DFT results

We ran DFT (r2SCAN) on Co2Zr2Mg3Ba2 (P2/m) (remark: doubtful: it includes the strain energy of another functional's geometry) and found that its E_f is 0.2 eV per atom.